DFT results

monoclinic AlIn4P2Sb3 in Cm | rSCAN (remark: doubtful: it includes the strain energy of another functional's geometry) | enthalpy of mixing ΔH_mix from the Imm2 end members In5P2Sb3 and Al5P2Sb3: 13.23 meV atom⁻¹
orthorhombic Al4InP2Sb3 in Imm2 | SCAN+rVV10 (remark: doubtful: it includes the strain energy of another functional's geometry) | enthalpy of mixing ΔH_mix from the Imm2 end members In5P2Sb3 and Al5P2Sb3: 13.38 meV atom⁻¹